Simulation summary

crystal, symmetry, system, functional, remark, formation energy [eV/atom], measured
Pt4Ag2InGa, P4/mmm, 1 + 1 superlattice, MACE-MPA-0 (machine-learned potential), -, -0.3, -
Sn₂GaY₂, "Immm, no. 71", -, MS0, doubtful: it includes the strain energy of another functional's geometry, -0.7, -
chalcopyrite ZnGeAs₂, "I4̄2d, no. 122", -, PET-OMAD-S (machine-learned potential), -, -0.1, formation enthalpy -73.2 kJ/mol
Ni3GeTe2, -, sheet, MS-B86bl, doubtful: it includes the strain energy of another functional's geometry, -0.3, -
HgGeBiSb, I212121, 1 + 1 superlattice, r²SCAN, -, 0.1, -
Ni₄Co₂MoMn, "P4/mmm, no. 123", 2 + 2 superlattice, PET-OMat-S (machine-learned potential), -, 0.0, -
PbMgBa, "Pnma, no. 62", -, PBEsol+D3, doubtful: it includes the strain energy of another functional's geometry, -0.6, -
RuHfSi, "P6̄m2, no. 187", -, r²SCAN, -, -0.7, -
NiBaS₃, "P6₃/mmc, no. 194", -, LDA, doubtful: it includes the strain energy of another functional's geometry, -1.1, -
ordered Ba₀.₅Sr₀.₅NiS₃, "P6̄m2, no. 187", 1 + 1 superlattice, LDA, doubtful: it includes the strain energy of another functional's geometry, -1.0, -
GaPO₄, "I4̄, no. 82", -, MS0, doubtful: it includes the strain energy of another functional's geometry, -2.3, "GaPO4 (trigonal, P3121): formation enthalpy -2.441 eV/atom"
InZnPO, "Pmc2₁, no. 26", -, r²SCAN, -, -0.9, -
Zn₂Sc₃Y₃N₂, "R3̄m, no. 166", 2 + 2 superlattice, r²SCAN, -, -1.0, -
MoReB₂, "P2/c, no. 13", 2 + 2 superlattice, r²SCAN, -, -0.3, -
InPtBaGe₂, "I4mm, no. 107", -, MS2, doubtful: it includes the strain energy of another functional's geometry, -0.6, -
Al₄Pt₃Ni₃Co₂, "Pm, no. 6", 1 + 1 superlattice, PBEsol, -, -0.5, -
Na2RhSbSe4, P21/m, 2 + 2 superlattice, LAK, doubtful: it includes the strain energy of another functional's geometry, -0.7, -
VPdIr2Pt2, Cm, 2 + 2 superlattice, OFR2, doubtful: it includes the strain energy of another functional's geometry, -0.2, -
Zn2InGaP2O2, Pm, 1 + 1 superlattice, WC, doubtful: it includes the strain energy of another functional's geometry, -0.7, -
Na2GeO3, Cmc21, -, MACE-MPA-0 (machine-learned potential), -, -1.9, -
Zr2B, R-3m, -, PBEsol, -, -0.5, -
full-Heusler TiFe₂Ge, -, -, SCAN+rVV10, doubtful: it includes the strain energy of another functional's geometry, -0.5, -
Rh₃Ir₃Hf₄, "Cmme, no. 67", 2 + 2 superlattice, PET-OMAD-S (machine-learned potential), -, -0.7, -
VTaTi₂N₂, "P4mm, no. 99", -, LAK, doubtful: it includes the strain energy of another functional's geometry, -1.2, -